Within DFT-r2SCAN, Hg5BeSe2Te4 in P3m1 is found to have a mass per unit volume of 7.423 g/cm³, an average nearest-neighbor distance ⟨dNN⟩ of 2.658 angstrom, an a-axis lattice constant of 4.446 angstrom, a unit cell dimension c of 21.96 angstrom and an avg. NN distance at the Be site (4 neighbors) of 2.594 angstrom.

Experiment gives unstrained W (β (A15, Cr3Si type), Pm-3n) a density of 19.1 g/cm³ (pycnometric). Within DFT-r2SCAN, A15 W ((110) plane strained biaxially by -1.2%) is found to have a mass per unit volume of 19.18 g/cm³, an average nearest-neighbor distance ⟨dNN⟩ of 2.586 angstrom, a shortest W nearest-neighbour distance of 2.496 angstrom, a maximum distance from W to its first-shell neighbors of 3.109 angstrom and a lattice strain perpendicular to the (110) planes of 1.094 %.

Within r2SCAN+D3(BJ), monoclinic La4TeSe3S2 in Pm is found to have a mass per unit volume of 4.972 g/cm³, an average nearest-neighbor distance ⟨dNN⟩ of 2.941 angstrom, an a-axis lattice constant of 7.652 angstrom, a b-axis length of 4.421 angstrom, a unit cell dimension c of 10.03 angstrom and a conventional unit cell angle β of 104.4 deg.

orthorhombic BaSnSeTe in Pmm2 was studied in DFT-HSE06, where its mass per unit volume equals 5.115 g/cm³, its average nearest-neighbor distance ⟨dNN⟩ equals 3.045 angstrom, its a-axis lattice constant equals 4.546 angstrom, its b-axis length equals 6.448 angstrom, its unit cell dimension c equals 5.124 angstrom and its avg. NN distance at the Ba site (6 neighbors) equals 3.373 angstrom.

Experimentally, HgCl2 (orthorhombic, Pnma) has a density of 5.44 g/cm³ (298 K). trigonal HgCl2 in P3m1 was studied in r2SCAN+rVV10, where its mass per unit volume equals 5.926 g/cm³, its average nearest-neighbor distance ⟨dNN⟩ equals 2.684 angstrom, its a-axis lattice constant equals 3.900 angstrom, its unit cell dimension c equals 17.33 angstrom and its avg. NN distance at the Cl site (3 neighbors) equals 2.684 angstrom.

Within DFT-r2SCAN, orthorhombic Zr2Ta2SiGe in Cmcm is found to have a mass per unit volume of 9.707 g/cm³, an average nearest-neighbor distance ⟨dNN⟩ of 2.762 angstrom, an a-axis lattice constant of 5.455 angstrom, a b-axis length of 14.83 angstrom, a unit cell dimension c of 5.456 angstrom and an average nearest-neighbor distance around Ge (CN = 9) of 2.790 angstrom.

LaCaPtAl in R3m was studied in DFT-r2SCAN, where its mass per unit volume equals 5.338 g/cm³, its average nearest-neighbor distance ⟨dNN⟩ equals 2.818 angstrom, its a-axis lattice constant equals 4.350 angstrom, its unit cell dimension c equals 22.84 angstrom and its avg. NN distance at the La site (6 neighbors) equals 3.148 angstrom.

monoclinic Pt4PdAu in P2/m was studied in DFT-PBEsol, where its mass per unit volume equals 19.68 g/cm³, its average nearest-neighbor distance ⟨dNN⟩ equals 2.764 angstrom, its average nearest-neighbor distance around Pd (CN = 12) equals 2.792 angstrom and its average nearest-neighbor distance around Au (CN = 12) equals 2.792 angstrom.

Within DFT-r2SCAN, trigonal Ba2SrCaTa2O9 in P-3m1 is found to have a mass per unit volume of 6.954 g/cm³, an average nearest-neighbor distance ⟨dNN⟩ of 2.170 angstrom, an a-axis lattice constant of 5.854 angstrom, a unit cell dimension c of 7.307 angstrom, an average nearest-neighbor distance around Ba (CN = 12) of 2.975 angstrom and an average nearest-neighbor distance around Sr (CN = 12) of 2.899 angstrom.

triclinic Mg3Zn3S2Se2Te2 in P1 was studied in DFT-r2SCAN, where its mass per unit volume equals 4.088 g/cm³, its average nearest-neighbor distance ⟨dNN⟩ equals 2.453 angstrom, its a-axis lattice constant equals 7.143 angstrom, its b-axis length equals 7.143 angstrom, its unit cell dimension c equals 7.236 angstrom and its average nearest-neighbor distance around Zn (CN = 4) equals 2.484 angstrom.

cubic NbCo3S4 in P-43m was studied in DFT-r2SCAN (remark: not the ground state; doubtful: the cells may be in different spin or electronic states, so their differences needn't come from the stated change), where its mass per unit volume equals 4.285 g/cm³, its average nearest-neighbor distance ⟨dNN⟩ equals 2.330 angstrom, its a-axis lattice constant equals 5.363 angstrom and its avg. NN distance at the Nb site (4 neighbors) equals 2.340 angstrom.

LiAgZnSiSe4 in I-4 was studied in DFT-HSE06, where its mass per unit volume equals 4.635 g/cm³, its average nearest-neighbor distance ⟨dNN⟩ equals 2.389 angstrom, its a-axis lattice constant equals 5.553 angstrom, its unit cell dimension c equals 12.18 angstrom and its avg. NN distance at the Li site (4 neighbors) equals 2.527 angstrom.

rhombohedral LiAl2BiO6 in R3 was studied in DFT-r2SCAN, where its mass per unit volume equals 6.111 g/cm³, its average nearest-neighbor distance ⟨dNN⟩ equals 1.913 angstrom, its a-axis lattice constant equals 5.064 angstrom, its unit cell dimension c equals 13.43 angstrom and its average nearest-neighbor distance around Al (CN = 6) equals 1.936 angstrom.

orthorhombic HfGeO4 in C2221 was studied in DFT-PBEsol, where its mass per unit volume equals 3.472 g/cm³, its average nearest-neighbor distance ⟨dNN⟩ equals 1.769 angstrom, its a-axis lattice constant equals 8.447 angstrom, its b-axis length equals 8.448 angstrom, its unit cell dimension c equals 8.448 angstrom and its avg. NN distance at the Hf site (4 neighbors) equals 1.920 angstrom.

orthorhombic ZrTa2Pd3Zn6 in Imm2 was studied in DFT-r2SCAN, where its mass per unit volume equals 10.50 g/cm³, its average nearest-neighbor distance ⟨dNN⟩ equals 2.676 angstrom, its a-axis lattice constant equals 4.435 angstrom, its b-axis length equals 13.30 angstrom, its unit cell dimension c equals 6.247 angstrom and its avg. NN distance at the Ta site (8 neighbors) equals 2.679 angstrom.

trigonal Ba2NiPdO6 in P3m1 was studied in DFT-PBEsol, where its mass per unit volume equals 6.435 g/cm³, its average nearest-neighbor distance ⟨dNN⟩ equals 2.072 angstrom, its a-axis lattice constant equals 5.612 angstrom, its unit cell dimension c equals 5.070 angstrom, its average nearest-neighbor distance around Ni (CN = 6) equals 1.885 angstrom and its average nearest-neighbor distance around Pd (CN = 6) equals 1.996 angstrom.

Within DFT-r2SCAN, Ti4C3 in Cmmm is found to have a mass per unit volume of 4.690 g/cm³, an average nearest-neighbor distance ⟨dNN⟩ of 2.116 angstrom, an a-axis lattice constant of 6.119 angstrom, a b-axis length of 8.601 angstrom, a unit cell dimension c of 3.061 angstrom and a d_avg (Ti site to first-shell neighbours) of 2.142 angstrom.

tetragonal CoFeSb in P4/nmm was studied in DFT-r2SCAN (remark: doubtful: two programs disagree under PBEsol), where its mass per unit volume equals 8.306 g/cm³, its a-axis lattice constant equals 3.901 angstrom, its unit cell dimension c equals 6.215 angstrom and its avg. NN distance at the Co site (9 neighbors) equals 2.646 angstrom.

triclinic Al2In2N2PAs in P1 was studied in DFT-r2SCAN, where its mass per unit volume equals 4.944 g/cm³, its average nearest-neighbor distance ⟨dNN⟩ equals 2.112 angstrom, its a-axis lattice constant equals 5.267 angstrom, its b-axis length equals 5.273 angstrom, its unit cell dimension c equals 6.109 angstrom and its average nearest-neighbor distance around In (CN = 2) equals 2.233 angstrom.

Within DFT-PBEsol, tetragonal LaPt3Ga4 in P4/mmm is found to have a mass per unit volume of 11.19 g/cm³, an average nearest-neighbor distance ⟨dNN⟩ of 2.627 angstrom, an a-axis lattice constant of 4.216 angstrom, a unit cell dimension c of 8.378 angstrom and an avg. NN distance at the La site (16 neighbors) of 3.362 angstrom.

Within DFT-PBEsol, rhombohedral Zn3InSnSe2 in R-3m is found to have a mass per unit volume of 7.012 g/cm³, an average nearest-neighbor distance ⟨dNN⟩ of 2.697 angstrom, an a-axis lattice constant of 5.736 angstrom, a unit cell dimension c of 14.65 angstrom and an avg. NN distance at the Zn site (2 neighbors) of 2.613 angstrom.

Within DFT-r2SCAN, Ti2NbAl9 in Fmmm is found to have a mass per unit volume of 3.804 g/cm³, an average nearest-neighbor distance ⟨dNN⟩ of 2.696 angstrom, an a-axis lattice constant of 5.411 angstrom, a b-axis length of 8.579 angstrom, a unit cell dimension c of 16.23 angstrom and an average nearest-neighbor distance around Ti (CN = 12) of 2.815 angstrom.

Within DFT-r2SCAN, triclinic K3LuBrCl5 in P1 is found to have a mass per unit volume of 2.806 g/cm³, an average nearest-neighbor distance ⟨dNN⟩ of 2.758 angstrom, an a-axis lattice constant of 7.411 angstrom, a b-axis length of 7.587 angstrom, a unit cell dimension c of 7.798 angstrom and a d_avg (K site to first-shell neighbours) of 3.250 angstrom.

Within DFT-HSE06, LiAgIn2SeS3 in P1 is found to have a mass per unit volume of 4.376 g/cm³, an average nearest-neighbor distance ⟨dNN⟩ of 2.489 angstrom, an a-axis lattice constant of 5.852 angstrom, a b-axis length of 5.920 angstrom, a unit cell dimension c of 7.037 angstrom and an average nearest-neighbor distance around S (CN = 4) of 2.497 angstrom.

orthorhombic In5As3O3 in Pmm2 was studied in DFT-r2SCAN, where its mass per unit volume equals 5.005 g/cm³, its average nearest-neighbor distance ⟨dNN⟩ equals 2.236 angstrom, its a-axis lattice constant equals 3.971 angstrom, its b-axis length equals 12.05 angstrom, its unit cell dimension c equals 5.874 angstrom and its average nearest-neighbor distance around O (CN = 2) equals 2.084 angstrom.

Within r2SCAN+D3(BJ), monoclinic As2Sb2SeSTe4 in P2/m is found to have a mass per unit volume of 5.946 g/cm³, an average nearest-neighbor distance ⟨dNN⟩ of 2.782 angstrom, an a-axis lattice constant of 7.058 angstrom, a b-axis length of 4.045 angstrom, a unit cell dimension c of 10.19 angstrom and a conventional unit cell angle β of 103.1 deg.

tetragonal CsRbCa2As2 in P4mm was studied in DFT-r2SCAN, where its mass per unit volume equals 3.421 g/cm³, its average nearest-neighbor distance ⟨dNN⟩ equals 3.193 angstrom, its a-axis lattice constant equals 5.173 angstrom, its unit cell dimension c equals 8.133 angstrom and its avg. NN distance at the As site (4 neighbors) equals 2.973 angstrom.

hexagonal Nb2CSi in P63/mmc was studied in DFT-r2SCAN, where its mass per unit volume equals 6.738 g/cm³, its average nearest-neighbor distance ⟨dNN⟩ equals 2.325 angstrom, its a-axis lattice constant equals 3.230 angstrom, its unit cell dimension c equals 12.33 angstrom and its avg. NN distance at the Nb site (3 neighbors) equals 2.216 angstrom.

Within DFT-r2SCAN, hexagonal Zr6GaZn in P-6m2 is found to have a mass per unit volume of 6.870 g/cm³, an average nearest-neighbor distance ⟨dNN⟩ of 2.990 angstrom, an a-axis lattice constant of 6.149 angstrom, a unit cell dimension c of 5.038 angstrom and an avg. NN distance at the Zn site (12 neighbors) of 3.063 angstrom.

Within DFT-r2SCAN, tetragonal Tl2GeS in I-42d is found to have a mass per unit volume of 7.021 g/cm³, an average nearest-neighbor distance ⟨dNN⟩ of 2.682 angstrom, an a-axis lattice constant of 6.168 angstrom, a unit cell dimension c of 12.77 angstrom and an avg. NN distance at the Tl site (4 neighbors) of 2.703 angstrom.

tetragonal Ti4Co2AlGa5 in I4mm was studied in DFT-r2SCAN, where its mass per unit volume equals 6.665 g/cm³, its average nearest-neighbor distance ⟨dNN⟩ equals 2.614 angstrom, its a-axis lattice constant equals 4.010 angstrom, its unit cell dimension c equals 21.23 angstrom, its average nearest-neighbor distance around Al (CN = 4) equals 2.433 angstrom and its average nearest-neighbor distance around Ga (CN = 4) equals 2.601 angstrom.

SrCu2SiS3Se in P1 was studied in DFT-PBEsol, where its mass per unit volume equals 4.240 g/cm³, its average nearest-neighbor distance ⟨dNN⟩ equals 2.299 angstrom, its a-axis lattice constant equals 5.849 angstrom, its b-axis length equals 5.954 angstrom, its unit cell dimension c equals 6.135 angstrom and its avg. NN distance at the Cu site (5 neighbors) equals 2.465 angstrom.